{"compound": "ordered NiGe0.25Si0.75", "space_group": "Pm", "method": "r²SCAN", "formation energy from the elements [eV atom⁻¹]": -0.41}
{"compound": "AlReSi", "space_group": "I4mm", "method": "r2SCAN+rVV10", "formation energy from the elements [eV atom⁻¹]": -0.51}
{"compound": "Zn3Al5SiSb3Te4", "space_group": "Pm", "method": "r2SCAN+rVV10", "formation energy from the elements [eV atom⁻¹]": -0.32}
{"compound": "CrLiO6Se2", "space_group": "P3", "method": "r2SCAN+U", "formation energy from the elements [eV atom⁻¹]": -1.51}